First-principles data

formula  system  theory  remark  TS distance between the Zr and O atoms that become bonded [Å]  TS distance between the H and O atoms that become bonded [Å]  TS distance between the H and N atoms that become bonded [Å]  R(O-H) in the transition-state geometry, shorter of the two bonds broken [Å]  R(O-H) in the transition-state geometry, longer of the two bonds broken [Å]  R(Zr-N) in the transition-state geometry, bond broken [Å]
hydroxylated (0001) slab of hexagonal La2O3 bearing 10.0 OH per square nanometer of surface  reaction O-Zr(NEtMe)3* + H2O → O-Zr(NEtMe)2(OH)* + HNEtMe (co-reactant's ligand exchange; following O-H* + Zr(NEtMe)4 → O-Zr(NEtMe)3* + HNEtMe; the grafted Zr is bonded to one O and one OH of the surface), periodic surface cell, 1.20 nm²  r2SCAN+rVV10  the saddle covers only a later part of the step  2.30  1.02  2.17  0.98  1.54  2.22